Computed values

Si on Hf's site next to W on Hf's site in monoclinic HfO2 (space group P21/c) (net spin 2 μB at charge -2 and 1 μB at charge -3, in a metastable form at charge -2) was studied in HISS (remark: the pair isn't bound at some charges), where its mass-weighted displacement ΔQ between the charge states (-2/-3) equals 1.57 amu^½ Å and its largest displacement of an atom between the charge states (-2/-3) equals 0.15 Å.